Simulation summary

the second intermediate in the aqueous cleavage of the Si-Si bond of SiF3-Si(SiH3)(GeH3)2 (a cluster model of SiGe) by HF2⁻ (3 further explicit waters, etchant at 1 mol/L, associative path; at this point: adduct) was studied in ωB97M-V/SMD//B3LYP-D4, where its Si-Si Wiberg bond order (bond to the leaving group) equals 0.74, its intrinsic atomic orbital charge on the central Si equals 1.75 e and its intrinsic atomic orbital charge on the leaving Si equals -0.18 e. Within ωB97M-V//ωB97X-D3(BJ), the gas-phase protolysis ScCp2Cl + HCOOH → Sc(HCOO)CpCl + CpH (remark: this method missed its lab check on transition metals' reaction enthalpies) is found to have a reaction enthalpy at 298 K of -40.3 kJ/mol, a Gibbs energy of reaction at 100 °C and 1 bar of -43.7 kJ/mol, a Gibbs energy of reaction at 200 °C and 1 bar of -44.5 kJ/mol, a Gibbs energy of reaction at 300 °C and 1 bar of -45.3 kJ/mol and a Gibbs energy of reaction at 400 °C and 1 bar of -46.1 kJ/mol. Within B3LYP-D4/C-PCM, the second transition state in the aqueous cleavage of the Si-N bond of SiF3-NHSi(NH2)3 (a cluster model of silicon nitride) by acid hydrolysis with H3O⁺ (3 further explicit waters, etchant at 1 mol/L, associative path; at this point: H transfer) is found to have a Si-N distance (bond to the leaving group) of 1.734 Å and a magnitude of the imaginary frequency of 493 cm-1. Within r2SCAN, a complex of a Be atom occupying a B lattice site and an O atom occupying a N lattice site in boron nitride (No. 216) (charge 0) (remark: such values missed their lab check) is found to have an initial-state N 1s binding-energy shift from the perfect crystal (mean over 3 atoms 2.1 Å from the defect's centre) of -1.07 eV, an initial-state N 1s binding-energy shift from the perfect crystal (mean over 2 atoms 2.7 Å from the defect's centre) of 0.20 eV and an initial-state N 1s binding-energy shift from the perfect crystal (mean over 3 atoms 3.2 Å from the defect's centre) of 0.26 eV. Within optB88-vdW//rev-vdW-DF2, the reaction Ru(hfac)2(CO)2* → Ru(hfac)2(CO)* + CO* on Ru(0001) precovered with 15.7 Zn per nm² (1.59 nm² cell, hfac: hexafluoroacetylacetonate) (remark: the same calculation in rev-vdW-DF2 missed its lab check on clean surfaces' barriers) is found to have an activation barrier from the adsorbed reactant of 1.61 eV and an energy of the transition state relative to the gas-phase reactant of 0.95 eV. Within LC-ωPBE-D3(BJ)/SMD//B3LYP-D4, the wet-etch step in which HBr in water breaks the Al-As bond of the AlAs cluster model Al(OH)2(H2O)-AsH2 (3 further explicit waters, etchant at 1 mol/L, its parts already together, an alternative to the lowest path found, a path on which the metal first binds the new group) (remark: this method missed its lab check; the metal has fewer neighbors than in many solids, so may react far more easily than its film; the metal may hold too few waters; ωB97M-V's barriers on metals are below measured ones) is found to have a Gibbs energy barrier at 25 °C (largest rise from the reactants or any minimum reached first) of 40.1 kJ/mol. Cd on Si's site at the perfect 60° dislocation in Si (Fd-3m) (Burgers vector 1/2⟨110⟩, line along ⟨110⟩, glide plane (111), core structure: glide set, with a 5/7 ring and its core atoms paired along the line, one defect per 15.4 Å of line) was studied in HSE06 on r2SCAN geometries (remark: the same calculation in r2SCAN missed its lab check), where its binding energy to the dislocation (positive if they attract, charge -1) equals 1.55 eV and its binding energy to the dislocation (positive if they attract, charge 0) equals 1.36 eV. Au_3 on hydroxylated m-HfO2(-111) (2.3 terminal and 2.3 bridging OH groups per nm²) (lowest flat-lying form) was studied in r2SCAN+rVV10, where its shortest Au-Au distance within the cluster equals 2.52 Å, its shortest distance to a surface O atom equals 2.18 Å, its net Bader charge on the cluster equals -0.11 e, its net Hirshfeld spin moment on the cluster equals 0.8 μB and its adhesion energy against the free cluster frozen in this shape (positive if bound) equals 3.15 eV. the reaction Co(acac)3(g) + 2 SiH2I2(g) → CoSi2(s) + 3 CH3CCH(g) + 6 CO(g) + 9/2 H2(g) + 4 HI(g) (acac: acetylacetonate) was studied in rev-vdW-DF2 (remark: this method missed its lab check, putting depositions too far uphill), where its electronic reaction energy equals 15.92 eV, its reaction free energy with each gas at 1 bar (200 °C) equals 3.86 eV, its reaction free energy with each gas at 1 bar (300 °C) equals 1.73 eV and its reaction free energy with each gas at 1 bar (400 °C) equals -0.40 eV. A complex of an Al atom occupying a Zr lattice site and a Sr atom occupying a Zr lattice site in monoclinic zirconia (No. 14) (charge -3) was studied in r2SCAN, where its Bader charge of O (one atom 1.0 Å from the defect's centre) equals -1.44 e, its Bader charge of O (one atom 2.1 Å from the defect's centre) equals -1.39 e, its Bader charge of O (one atom 2.3 Å from the defect's centre) equals -1.41 e, its Bader charge of O (one atom 2.6 Å from the defect's centre) equals -1.35 e, its Bader charge of Zr (one atom 2.9 Å from the defect's centre) equals 2.62 e and its Bader charge of Zr (one atom 3.0 Å from the defect's centre) equals 2.65 e. Within BEEF-vdW on rev-vdW-DF2 geometries, an ordered monolayer of the alkyne C14H26 (C-H* + R-C≡CH → C-CH=CHR*, R = dodecyl) on H-covered diamond(111) with one H per top C site (4.56 molecules per nm², 1 per cell) (remark: this kind of calculation missed its lab check; such changes were mostly too negative) is found to have a change in work function on coating (the step in the vacuum level, with no band bending) of -0.41 eV. An ordered monolayer of the alcohol C8H18O (R-OH → RO* + H*, R = octyl, H* on a surface anion) on adsorbate-free rutile-type TiO2(110) was studied in BEEF-vdW on rev-vdW-DF2 geometries (remark: this kind of calculation missed its lab check; sensitive to the slab's thickness; at one density or more, protons moved, so the layer isn't quite the equation's product), where its packing density with the lowest energy per molecule (out of 2.61, 3.49 and 5.23) equals 3.49 molecules/nm².